| Crystal | System | Theory | Remark | log10 of the pre-exponential factor for the reaction from the adsorbed state in s⁻¹ at 250 °C | log10 of the first-order rate constant for reaction of the adsorbed species, in s⁻¹, at 250 °C |
|---|---|---|---|---|---|
| a-SiO<sub>2</sub> slab with 4.1 surface OH per nm² | reaction O-H* + Ru(EtCp)(dmpd) → O-Ru(EtCp)* + Hdmpd (Ru(EtCp)(dmpd) = (2,4-dimethylpentadienyl)(ethylcyclopentadienyl)ruthenium) at a full inhibitor layer of butylphosphonic acid (bound by BuPO3H2 + OH* → PC4H10O3* + H2O; 3.4 per nm²), lateral cell area 1.45 nm², under 10 Pa of gas | transition-state theory on r2SCAN+rVV10 | not checked against measurements; from a constrained structure, not a true saddle; one patch of a glass that a learned potential made; the slab has a lower form; with estimated vibrations | 13.4 | -20.8 |